According to PET-OMAD-S+D3(BJ) (machine-learned potential), Sn3S2Se4 [P-3m1] (+3% biaxial strain in the (0001) plane) (remark: doubtful: it relaxed to a cell whose proportions differ from the given one's by over 8%) has a volume per atom of 22.8 Å^3/atom.
At the r²SCAN level, Fr3YF6 [I4/m] shows a volume per atom of 24.8 Å^3/atom.
At the MACE-MPA-0 (machine-learned potential) level, FePdOTe [P4/nmm] (-1% uniaxial strain along [110]) (remark: doubtful: this method may have relaxed the cell to another structure than the given one) shows a volume per atom of 17.4 Å^3/atom.
At the PBEsol level, Rb5AgO2Te [P4/mmm] shows a volume per atom of 33.2 Å^3/atom.
According to PET-OMAD-S (machine-learned potential), Al5Co4Si3 [P-43m] has a volume per atom of 13.8 Å^3/atom.
According to HSEsol+SOC, SnInSb [P63mc] (+2.4% uniaxial strain along [0001]) has a volume per atom of 28.7 Å^3/atom.
According to LDA, Ta2ZnN4 [Fd-3m] has a volume per atom of 11.5 Å^3/atom.
According to Stillinger-Weber (force field), Zn2STe [P3m1] (-2.4% biaxial strain in the (11-20) plane) has a volume per atom of 23.6 Å^3/atom.
At the vdW-DF2 level, AuH4WNS4 [I-4] shows a volume per atom of 18.3 Å^3/atom.
At the PBEsol level, GaAuSrBa [R3m] shows a volume per atom of 36.2 Å^3/atom.
According to r²SCAN, BaB2GeO6 [R-3] (-0.75% uniaxial strain along [0001]) has a volume per atom of 11.7 Å^3/atom.
According to LDA, PbGe9Si2 [P3m1] has a volume per atom of 23.3 Å^3/atom.